Computed values

## TiZnGa [P63/mmc]
GGA-PBEsol results
cell volume per atom: 14.8 A^3/atom

## CGa$_4$O$_4$ [Cmc2$_1$]
SevenNet-l3i5 (machine-learned potential) results
remark: without LO-TO splitting
highest Γ-point phonon frequency: 693 cm⁻¹

## BaCu$_2$O$_2$ [I4$_1$/amd], under uniaxial strain of +2% in the [001] direction
optB88-vdW results
total energy per atom referenced to zero strain: 2.258 meV atom⁻¹
uniaxial stress (+ tensile, − compressive): 2.124 GPa

## MgO$_6$PbTiZn [R3]
PBEsol+SOC results
electron effective mass: 0.44 mₑ